Simulation summary

Within rev-vdW-DF2, AlClI2 adsorbed on Al-terminated NiAl(100) (remark: some starts fell apart, so it may be short-lived) is found to have an adsorption-induced change in zero-point energy of 0.01 eV, a net adsorbate charge (Bader partitioning of the electron density) of -1.26 e, a work function change upon adsorption at one adsorbate per 1.0 nm² of 0.53 eV and a highest harmonic wavenumber of the adsorbate of 507 cm^-1.